Computed values

Q: What does HSE06 give for an As vacancy near the interface of Al2O3 on As-terminated GaAs(001) (3.6 Å into the GaAs from interface 1, the upper As-terminated (001) face of GaAs against Al2O3, at a site bonded to 4 Ga) (remark: one site in one model; includes a wider rearrangement of the stack; the defect moves or rebonds away from this site; not converged with the cell's size; this method missed its lab check)?
A: The transition level above valence band of GaAs (+1/-1) is 0.61 eV, the transition level below conduction band of GaAs (+1/-1) is 0.64 eV, the transition level above valence band of amorphous Al2O3 (+1/-1) is 4.57 eV and the transition level below conduction band of amorphous Al2O3 (+1/-1) is 0.86 eV.